DFT results

* PbSb₂S₄ (space group R-3m, rhombohedral): rev-vdW-DF2 theoretical lowest direct bandgap 0.325 eV [experimental value: PbSb2S4 (zinkenite, F5_6 orthorhombic, Pnma): band gap = 1.13 eV (300 K, photoconductivity spectra)]
* Sr₂AuP (strontium gold phosphide) (space group R3m, rhombohedral): BLYP mean atomic volume 33.5 Å3/atom